First-principles data

Formula, System, Theory, Remark, Areal density of contacts from the film's Hf to the electrode's Al [per nm²], Shortest length of contacts from the film's Hf to the electrode's Al [Å], Mean length of contacts from the film's Hf to the electrode's Al [Å]
a shorted capacitor of polar (Pca21) Hf0.5Zr0.5O2 (001) between RuAl(110) electrodes, "8 cation planes thick, ordered alloy, CsCl-type RuAl strained to fit the film, abrupt single-domain model, polarization counted from cubic fluorite, with 1/2 H added for each outermost cation at its top interface, polarized away from the top interface, at the interface that the polarization points away from", r2SCAN+rVV10, not checked against measurements, 5.0, 3.18, 3.31